Calculated properties

r2SCAN gives the (10-11) surface of barium gallium oxide BaGa4O7 (P6_3/m, hexagonal) (half a plane of O termination above Ba (out of BaO2), 2 O (out of BaO2), Ga, Ga, O, half a plane of O and Ga) a filled surface states above valence top of 1.33 eV, an empty surface states below conduction bottom of 0.17 eV and a tensile surface stress averaged over directions of 0.9 N/m.

r2SCAN gives the (121) surface of GdScS3 (Pnma) (ending in S over 2 S, S and S) a tensile surface stress averaged over directions of 0.8 N/m.

r2SCAN gives the (111) surface of half-Heusler TbNiSb (F-43m) (ending in Tb over Ni, from the bulk band edges) (remark: 4f levels left out) an ionization energy of 3.0 eV.

HSE06 gives the (01-15) surface of zirconium ruthenium antimonide Zr2Ru3Sb2 (R3m, rhombohedral) (Zr termination above Ru and Sb, from the bulk band edges) an electron affinity of 2.2 eV.

r²SCAN+rVV10 predicts that As2SO6 (P2_12_12, orthorhombic) has an energy above hull of 0.0 meV/atom, a cohesive energy of 4.25 eV/atom and a density of 3.68 g/cm³.

r2SCAN predicts that the (10-11) surface of RhPdO2 delafossite (half a plane of Rh termination above O) has an outer atoms move out from slab middle (Rh) of -0.33 Å.

HSE06 predicts that an oxygen vacancy defect in Bi6O8S (R-3, rhombohedral) (crystallographic site 6c, frac. coords. [0, 0, 0.4]) (remark: further charges may be stable; The perfect crystal gains by a distortion that a defect or a carrier set off in another calculation, so it is probably unstable at 0 K, and these numbers are for the undistorted form) has a transition level above valence band (+2/0) of 2.39 eV and a transition level below conduction band (+2/0) of 0.51 eV.

r²SCAN with HSE06 band edges gives substitutional magnesium on the aluminum site in holmium aluminum borate (HoAl3(BO3)4) (R32, rhombohedral) (Δμ at the growth limit of lowest defect ΔHf) (remark: further charges may be stable) a formation energy with Fermi level at valence band top (charge 0) of 1.65 eV and a formation energy with Fermi level at valence band top (charge -1) of 3.40 eV.

r²SCAN with HSE06 band edges predicts that substitutional oxygen on the nitrogen site in Mg2GeSiN4 (Pmn2_1, orthorhombic) (2a position with (x, y, z) = (0, 0.64, 0.65)) has a unpaired electrons (charge +1) of 0.00, a unpaired electrons (charge 0) of 1 and a unpaired electrons (charge -1) of 0.00.

r2SCAN predicts that the (10-10) surface of TaZn2 intermetallic (P6_3/mmc, hexagonal) (half a plane of Zn termination above 2 Zn and Ta2Zn) has a surface energy of 2.1 J/m2.

r²SCAN+rVV10 with HSE06 band edges predicts that a hydrogen vacancy defect in lithium borohydride monoammoniate (Li(NH3)BH4) (Pnma, orthorhombic) (crystallographic site 4c, frac. coords. [0.26, 0.25, 0.95]) has a unpaired electrons (charge +1) of 0.00, a unpaired electrons (charge 0) of 1 and a unpaired electrons (charge -1) of 0.00.

r2SCAN gives the (21-34) surface of hafnium niobium oxide HfNb3O6 (R-3, rhombohedral) (Hf0.5Nb0.5O2 (out of HfNb3O6) termination above Hf0.5Nb2.5O4 (out of HfNb3O6) and HfNb3O6) an outer atoms move out from slab middle (O) of 0.02 Å, an outer atoms move out from slab middle (Nb) of -0.01 Å and an outer atoms move out from slab middle (Hf) of -0.26 Å.

r²SCAN with HSE06 band edges predicts that Co on Sr's site in SrSi7P10 (P1) has a zero phonon line (hole capture at charge -1) of 0.91 eV, a relaxation energy (hole capture at charge -1) of 0.22 eV, a mean phonon energy (hole capture at charge -1) of 36 meV, a lower bound on the Huang Rhys factor (hole capture at charge -1) of 6.3, a classical barrier to nonradiative capture (hole capture at charge -1) of 0.53 eV and an emission peak if radiative (hole capture at charge -1) of 0.69 eV.

r²SCAN+rVV10 predicts that MoV2Te5Se (Cm, monoclinic) has an exfoliation energy of 22.3 meV/Å², an exfoliation energy of 81 meV/atom, an exfoliation energy from a better stacking of 22.7 meV/Å² and a layer step in vacuum level of 0.13 eV.

r²SCAN+rVV10 with HSE06 band edges gives a cesium vacancy defect in Nb2Cs5S4Cl9 (Immm, orthorhombic) (2a position with (x, y, z) = (0, 0, 0)) (remark: further charges may be stable) a transition level above valence band (0/-1) of 0.96 eV and a transition level below conduction band (0/-1) of 1.73 eV.

HSE06 on a learned potential's paths gives Zn migration by the interstitial mechanism in 6H-ZnS (P63mc) (charge: 2, path: the easiest) a migration barrier of 0.68 eV.